Simulation summary

[r2SCAN] Al4In2N5As (P1): average nearest-neighbor distance around Al (CN = 3) = 1.918 Å
[r2SCAN+rVV10] Al2BN3 (Amm2): average nearest-neighbor distance around Al (CN = 3) = 1.801 Å
[r2SCAN] Sc3Au2Al4 (C2/m): average nearest-neighbor distance around Al (CN = 3) = 2.574 Å